Simulation summary

crystal	case	theory	remark	result
(101) surface of α-cristobalite SiO$_{2}$ with a single-silanol density of 4.9 nm⁻²	etch step (*O)SiF2(CH3) + HF(g) → *OH + SiF3(CH3)(g) (HF breaking the last Si-O back bond), cell area 1.63 nm²	r²SCAN+rVV10	-	zero-point energy correction to the barrier relative to the adsorbed reactant -0.06 eV; ZPE correction to the transition-state energy relative to the separated reactants 0.02 eV; vibrational zero-point correction to ΔE$_{ads}$ of the unreacted molecule 0.08 eV; ΔZPE of reaction (isolated reactants to isolated products) 0.06 eV
H-terminated GaN(0001) apart from the reaction site	reaction GeH4(g) + NH2* → NH(GeH3)* + H2(g) (exchange with a surface group; the two bonds swap partners) at a surface Ga atom, H adatoms at 0.75 per surface atom, one of them on an adjacent Ga, 1.05 nm² cell	r²SCAN+rVV10	the surface rearranged as it relaxed	zero-point correction to the activation barrier from an intermediate -0.16 eV; zero-point energy correction to the transition-state energy relative to the separated reactants -0.09 eV; zero-point vibrational contribution to ΔE$_{ads}$ in the pre-reaction state 0.04 eV; ΔZPE of reaction (separated reactants → separated products) -0.20 eV
H-covered Ge(111) with one adatom bound to each topmost Ge	etch step (*Ge)GeH2Cl + H2O(g) → *GeH + GeH2Cl(OH)(g) (H2O breaking the last Ge-Ge back bond), cell area 1.25 nm²	r²SCAN+rVV10	-	zero-point energy correction to the barrier relative to the adsorbed reactant -0.01 eV; ZPE correction to the transition-state energy relative to the separated reactants 0.04 eV; vibrational zero-point correction to ΔE$_{ads}$ of the unreacted molecule 0.05 eV; ΔZPE of reaction (isolated reactants to isolated products) -0.02 eV
F-terminated Si$_{0.5}$Ge$_{0.5}$(100)-(2×1) with one F per dimer atom	etch step F2(g) → F (on a further Ge) + F (on the site's neighbour Si and a further Ge), with the surface's Si-Ge parted (the first reaction of F2 near the Si-Si back bond of (*Si)2SiF2; once the site has reacted with 1 F2), near the site: one Si that starts bonded to Si at 2.33, Ge at 2.39, Ge at 2.39 and Ge at 2.40 Å, 1.22 nm² cell	r²SCAN+rVV10	one random arrangement of the alloy	zero-point energy correction to the barrier relative to the adsorbed reactant -0.02 eV; ZPE correction to the transition-state energy relative to the separated reactants 0.00 eV; vibrational zero-point correction to ΔE$_{ads}$ of the unreacted molecule 0.02 eV; change in zero-point energy from the separated reactants to the product 0.04 eV